DFT results

1. Al self-diffusion along the Σ11 (113)[1-10] symmetric tilt grain boundary in fcc Al: RPBE (remark: the same calculation in r2SCAN missed its lab check) diffusion barrier of the Al vacancy along [11̄0] 0.18 eV, diffusion barrier of the Al vacancy along [332̄] 0.52 eV, E_m of the Al self-interstitial along [332̄] 0.41 eV